Compound; Symmetry; Theory; Current spin polarization (I_maj − I_min)/(I_maj + I_min) [%]; Smallest unscreened plasma frequency for any polarisation direction [eV]; Highest Drude plasma frequency along any direction [eV]; Bulk resistivity times mean free path, ρ_0λ [10⁻¹⁶ Ω m²]; ρ_0λ along the optimal transport axis [10⁻¹⁶ Ω m²]; (ρλ)_max (worst axis) [10⁻¹⁶ Ω m²]
Ni7Ge; Fm-3m, No. 225; r2SCAN; 23; 3.91; 3.91; 10.6; 10.6; 10.6
Cu2HfSn; P6_3/mmc, No. 194; r2SCAN; 0.00; 2.91; 3.02; 31.5; 30.9; 31.8
Cu2HfIn; P6_3/mmc, No. 194; r2SCAN; 0.00; 3.59; 4.19; 19.2; 14.8; 22.6
Gd3Al2; P42/mnm; r2SCAN; 47; 1.62; 2.27; 40.0; 30.5; 47.5
D022 TiAl3; -; r2SCAN; 0.00; 4.14; 4.54; 14.4; 14.1; 14.9
Tb2Ni2In; Cmmm, No. 65; r2SCAN; 0.00; 2.75; 5.21; 14.4; 10.2; 30.3
TiRh4In3; I4/mmm, No. 139; r2SCAN; 0.00; 3.03; 5.22; 15.9; 8.1; 30.8
CaPd2Al3; P6/mmm, No. 191; r2SCAN; 0.00; 5.43; 5.90; 11.5; 11.0; 11.8
NbFeAl; Amm2, No. 38; r2SCAN; 23; 1.94; 2.18; 26.2; 23.5; 27.8
CaAl5; Cmcm, No. 63; r2SCAN; 0.00; 2.65; 5.78; 16.1; 12.3; 40.6
U2Al; C2/m, No. 12; r2SCAN; 0.00; 2.46; 3.45; 13.4; 9.7; 18.8
CrB-type ThIr; -; r2SCAN; 0.00; 4.86; 6.12; 11.5; 9.5; 14.8